Ti-Au-Zn compound TiAuZn$_2$ [Fm$\bar{3}$m, no. 225] | r²SCAN | lattice constant a: 6.231 Å
Sc-Zr-Co compound Sc$_3$ZrCo$_8$ [R3m, no. 160], Cd substitutional on Sc (Cd$_\text{Sc}$) (next to 12 Co, 1 Sc and 3 Zr), 1 of 9 replaced | GGA-PBEsol | substitution energy: 1.38 eV
La$_3$PSe$_2$ [Immm, no. 71], neutral antisite P on the Se sublattice (P$_\text{Se}$), 30-atom supercell | r²SCAN | density of states within about 0.4 eV of the Fermi level: 0.431 states/eV per atom
Sc$_3$InAl$_2$N$_6$ (scandium indium aluminum nitride) [Pmmm, no. 47], Si substitutional on Al (Si$_\text{Al}$), 1 of 8 replaced | HSE (remark: doubtful: it includes the strain energy of another functional's geometry) | substitution energy: 2.30 eV